First-principles data

| Compound | Symmetry | System | Theory | Remark | Result |
|---|---|---|---|---|---|
| ordered Hf₀.₅Zr₀.₅O₂ | Pc | W_Hf–Hᵢ center, polar orthorhombic phase, Hf and Zr in alternate (001) planes, charge -2, C1 symmetry, atom: the defect's H, with 1 W, 2 O, 1 Zr and 1 Hf as neighbours | r2SCAN | - | ωE (stiffest axis, all other atoms clamped) 1971 1/cm; Einstein-oscillator wavenumber ν̃_E for one atom vibrating along its second-stiffest axis in an otherwise rigid lattice 1314 1/cm; lowest principal Einstein frequency of the atom with the rest of the lattice held fixed 756 1/cm |
| HfO2 | Pca21 | C on O's site next to Si on Hf's site, charge -2, at a 4-fold site of O, C1 symmetry, atom: the defect's C, with 1 Si, 3 Hf and 3 O as neighbours | r2SCAN | - | ωE (stiffest axis, all other atoms clamped) 794 1/cm; Einstein-oscillator wavenumber ν̃_E for one atom vibrating along its second-stiffest axis in an otherwise rigid lattice 625 1/cm; lowest principal Einstein frequency of the atom with the rest of the lattice held fixed 552 1/cm |
| wurtzite AlN | P63mc | Ga on Al's site next to Si on Al's site, charge -1, Cs symmetry, atom: the defect's Si, with 4 N as neighbours | r2SCAN | - | ωE (stiffest axis, all other atoms clamped) 629 1/cm; Einstein-oscillator wavenumber ν̃_E for one atom vibrating along its second-stiffest axis in an otherwise rigid lattice 553 1/cm; lowest principal Einstein frequency of the atom with the rest of the lattice held fixed 520 1/cm |
| BN | F-43m | C on B's site, charge -1, Cs symmetry, atom: the defect's C, with 3 N and 1 B as neighbours | RPBE at r²SCAN's lattice | - | ωE (stiffest axis, all other atoms clamped) 1006 1/cm |
| zinc-blende gallium monoarsenide | F-43m | Cu_Ga–Hᵢ center, charge -1, C3v symmetry, atom: the defect's H, with 1 As and 1 Cu as neighbours | r2SCAN | - | ωE (stiffest axis, all other atoms clamped) 2000 1/cm; Einstein-oscillator wavenumber ν̃_E for one atom vibrating along its second-stiffest axis in an otherwise rigid lattice 387 1/cm; lowest principal Einstein frequency of the atom with the rest of the lattice held fixed 386 1/cm |
| monoclinic zirconium oxide | P2₁/c | C_O–N_O center, charge +3, at a 3-fold site of O, C1 symmetry, atom: the defect's N, with 1 C and 3 Zr as neighbours | r2SCAN | - | ωE (stiffest axis, all other atoms clamped) 1422 1/cm; Einstein-oscillator wavenumber ν̃_E for one atom vibrating along its second-stiffest axis in an otherwise rigid lattice 378 1/cm; lowest principal Einstein frequency of the atom with the rest of the lattice held fixed 348 1/cm |
| zinc-blende aluminium arsenide | F-43m | Be_Al–Hᵢ center, charge 0, C3v symmetry, atom: the defect's Be, with 1 H and 3 As as neighbours | r2SCAN | - | ωE (stiffest axis, all other atoms clamped) 515 1/cm; Einstein-oscillator wavenumber ν̃_E for one atom vibrating along its second-stiffest axis in an otherwise rigid lattice 514 1/cm; lowest principal Einstein frequency of the atom with the rest of the lattice held fixed 304 1/cm |
| zinc-blende indium monophosphide | F-43m | C_P–O_P center, charge 0, Cs symmetry, atom: the defect's C, with 4 In as neighbours | r2SCAN | the structure may be metastable in r2SCAN | ωE (stiffest axis, all other atoms clamped) 553 1/cm; Einstein-oscillator wavenumber ν̃_E for one atom vibrating along its second-stiffest axis in an otherwise rigid lattice 517 1/cm; lowest principal Einstein frequency of the atom with the rest of the lattice held fixed 469 1/cm |
| 3C-carborundum | F-43m | Nᵢ, 3C polytype, charge -1, C1 symmetry, atom: the defect's N, with 1 C and 2 Si as neighbours | r2SCAN | - | ωE (stiffest axis, all other atoms clamped) 1168 1/cm; Einstein-oscillator wavenumber ν̃_E for one atom vibrating along its second-stiffest axis in an otherwise rigid lattice 609 1/cm; lowest principal Einstein frequency of the atom with the rest of the lattice held fixed 256 1/cm |
| hexagonal La2O3 | P-3m1 | Al on La's site, charge -1, Cs but nearly C3v symmetry, atom: the defect's Al, with 4 O as neighbours | r2SCAN | - | ωE (stiffest axis, all other atoms clamped) 516 1/cm; Einstein-oscillator wavenumber ν̃_E for one atom vibrating along its second-stiffest axis in an otherwise rigid lattice 512 1/cm; lowest principal Einstein frequency of the atom with the rest of the lattice held fixed 449 1/cm |
| bixbyite yttrium(III) oxide | - | Oᵢ, charge +1, C1 symmetry, atom: the defect's O, with 1 O and 3 Y as neighbours | r2SCAN | - | ωE (stiffest axis, all other atoms clamped) 773 1/cm; Einstein-oscillator wavenumber ν̃_E for one atom vibrating along its second-stiffest axis in an otherwise rigid lattice 430 1/cm; lowest principal Einstein frequency of the atom with the rest of the lattice held fixed 131 1/cm |
| α-aluminium oxide | - | C_O–N_O center, charge +2, C1 symmetry, atom: the defect's N, with 1 C, 4 Al and 1 O as neighbours | r2SCAN | - | ωE (stiffest axis, all other atoms clamped) 834 1/cm; Einstein-oscillator wavenumber ν̃_E for one atom vibrating along its second-stiffest axis in an otherwise rigid lattice 736 1/cm; lowest principal Einstein frequency of the atom with the rest of the lattice held fixed 579 1/cm |
| 2H-molybdenum(IV) sulfide | - | C_S–C_S center, 2H polytype, at the measured lattice, charge -1, D3h symmetry, atom: the other of the defect's two C, with 1 C and 3 Mo as neighbours | r2SCAN | - | ωE (stiffest axis, all other atoms clamped) 654 1/cm; Einstein-oscillator wavenumber ν̃_E for one atom vibrating along its second-stiffest axis in an otherwise rigid lattice 650 1/cm; lowest principal Einstein frequency of the atom with the rest of the lattice held fixed 582 1/cm |
| C-type scandium(III) oxide | - | N_O–V_Sc center, charge 0, C1 symmetry, atom: the defect's N, with 1 O and 2 Sc as neighbours | r2SCAN | - | ωE (stiffest axis, all other atoms clamped) 1071 1/cm; Einstein-oscillator wavenumber ν̃_E for one atom vibrating along its second-stiffest axis in an otherwise rigid lattice 252 1/cm; lowest principal Einstein frequency of the atom with the rest of the lattice held fixed 197 1/cm |
| 2H-tungsten(IV) selenide | P6₃/mmc | P_Se–Re_W center, 2H polytype, at the measured lattice, charge 0, Cs symmetry, atom: the defect's P, with 1 Re and 2 W as neighbours | r2SCAN | - | ωE (stiffest axis, all other atoms clamped) 369 1/cm; Einstein-oscillator wavenumber ν̃_E for one atom vibrating along its second-stiffest axis in an otherwise rigid lattice 326 1/cm; lowest principal Einstein frequency of the atom with the rest of the lattice held fixed 320 1/cm |
| wurtzite zinc monoxide | P6₃mc | Na_Zn–V_O center, charge -1, Cs symmetry, atom: the defect's Na, with 3 O as neighbours | HSE06 at r²SCAN's lattice | - | ωE (stiffest axis, all other atoms clamped) 292 1/cm |